{"compound": "1T-HfSe2", "system": "+1.6% uniaxial strain along [11-20]", "method": "PBE+D3(BJ)", "remark": "doubtful", "static dielectric constant ε0": 42.2, "experiment": "unstrained HfSe2 (CdI2 type, P-3m1): static permittivity 38.2 (in the basal plane, 298 K, infrared reflectance)"}
{"compound": "defect chalcopyrite ZnGa2Se4", "method": "DFT (PBE)", "static dielectric constant ε0": 11.1}
{"compound": "WSeTe", "space_group": "#187", "system": "+1.5% biaxial strain in the (0001) plane", "method": "PBE+D3(BJ)", "remark": "doubtful", "static dielectric constant ε0": 16.1}
{"compound": "Pb2HfTiO6", "space_group": "#99", "method": "DFT (PBE)", "static dielectric constant ε0": 106.9}
{"compound": "BaTe3", "space_group": "#113", "method": "DFT (r2SCAN)", "remark": "doubtful", "static dielectric constant ε0": 20.6}
{"compound": "Cs3Cl2Br", "space_group": "#187", "method": "DFT (PBE)", "static dielectric constant ε0": 6.4}
{"compound": "K2TaBiO6", "space_group": "#225", "system": "on the lattice of K2TaNbO6", "method": "DFT (r2SCAN)", "static dielectric constant ε0": 20.5}
{"compound": "Ga3AlN4", "space_group": "#215", "method": "DFT (PBE)", "static dielectric constant ε0": 10.2}
{"compound": "Be4TeO7", "space_group": "F-43m", "system": "at 3 GPa", "method": "DFT (PBEsol)", "static dielectric constant ε0": 7.2}
{"compound": "Na3Y3Se5S", "space_group": "#8", "system": "at 2 GPa", "method": "DFT (PBEsol)", "static dielectric constant ε0": 13.3}
{"compound": "w-BN", "system": "+3% uniaxial strain along [0001]", "method": "DFT (LDA)", "static dielectric constant ε0": 6.9, "experiment": "unstrained BN (phase not stated): static permittivity 7.1"}
{"compound": "hexagonal InGaO3", "space_group": "#194", "system": "+1.5% uniaxial strain along [0001]", "method": "DFT (PBEsol)", "static dielectric constant ε0": 12.9}
{"compound": "TiSiC2", "space_group": "#156", "system": "+2.4% biaxial strain in the (0001) plane", "method": "DFT (PBE)", "static dielectric constant ε0": 19.3}
{"compound": "Sn3SiC4", "space_group": "#215", "system": "-0.8% biaxial strain in the (001) plane", "method": "DFT (LDA)", "static dielectric constant ε0": 12.7}
{"compound": "Al2SbAs", "space_group": "#115", "method": "DFT (PBEsol)", "remark": "doubtful", "static dielectric constant ε0": 13.0}
{"compound": "ScAlN2", "space_group": "#156", "system": "+3% biaxial strain in the (0001) plane, other dimensions held", "method": "DFT (PBE)", "static dielectric constant ε0": 13.2}
{"compound": "rhombohedral AlF3", "system": "+3% biaxial strain in the (0001) plane", "method": "DFT (PBEsol)", "static dielectric constant ε0": 4.8, "experiment": "unstrained AlF3 (R-3c): static permittivity 6"}
{"compound": "nitratine (NaNO3)", "space_group": "#167", "system": "at 1.5 GPa", "method": "DFT (PBE)", "static dielectric constant ε0": 5.3, "experiment": "NaNO3 (R-3c) at ambient pressure: static permittivity 5.18 (polycrystal, solidified from the melt)"}
{"compound": "CdPtF6", "space_group": "#148", "method": "DFT (PBE)", "static dielectric constant ε0": 5.5}
{"compound": "K2CdSe2O6", "space_group": "R-3m", "system": "-0.5% biaxial strain in the (0001) plane", "method": "DFT (PBE)", "static dielectric constant ε0": 10.4}
{"compound": "MgO", "method": "DFT (r2SCAN)", "static dielectric constant ε0": 9.7, "experiment": "static permittivity 9.65"}
{"compound": "hexagonal La2O3", "method": "DFT (PBE)", "static dielectric constant ε0": 30.5, "experiment": "static permittivity 30 (approximate value)"}
{"compound": "SnGe2Si3N8", "space_group": "#6", "system": "-1% uniaxial strain along [001]", "method": "DFT (PBE)", "static dielectric constant ε0": 10.3}
{"compound": "6H-ZnS", "method": "DFT (PBE)", "static dielectric constant ε0": 9.3, "experiment": "ZnS (phase not stated): static permittivity 8.4 (radar frequency)"}
{"compound": "GaAl2N3", "space_group": "#71", "system": "+1.6% uniaxial strain along [100]", "method": "DFT (PBEsol)", "static dielectric constant ε0": 27.6}
{"compound": "AlTaO4", "space_group": "#13", "method": "DFT (PBEsol)", "static dielectric constant ε0": 19.4}
{"compound": "CdZn2S3", "space_group": "P3m1", "method": "DFT (PBE)", "static dielectric constant ε0": 9.9}
{"compound": "Mg3ZnO4", "space_group": "P4/mmm", "system": "-3.6% uniaxial strain along [001]", "method": "DFT (PBE)", "static dielectric constant ε0": 14.6}
{"compound": "ferroelectric LiTaO3", "system": "-1.2% biaxial strain in the (0001) plane", "method": "DFT (PBE)", "static dielectric constant ε0": 39.6, "experiment": "unstrained LiTaO3 (R3c): static permittivity 45 (single crystal)"}
{"compound": "1T-HfS2", "method": "PBE+D3(BJ)", "static dielectric constant ε0": 30.1, "experiment": "static permittivity 20.5 (CdI2 type, in the basal plane, 298 K, from oscillator fit to reflectance, infrared reflectance)"}
{"compound": "HfO2", "space_group": "#137", "method": "DFT (PBEsol)", "static dielectric constant ε0": 61.5, "experiment": "HfO2 (phase not stated): static permittivity 25 (gate dielectric)"}
{"compound": "YScSi2O7", "space_group": "C2", "system": "+2.4% biaxial strain in the (001) plane", "method": "DFT (r2SCAN)", "static dielectric constant ε0": 10.4}